* nickel molybdenum oxide (Ni2Mo3O8) (No. 186): PBE calculated Eg (direct) 0.46 eV
* bixbyite In2O3 (No. 206): AM05 calculated Eg (direct) 1.13 eV [expt.: band gap = 2.8 eV (cubic)]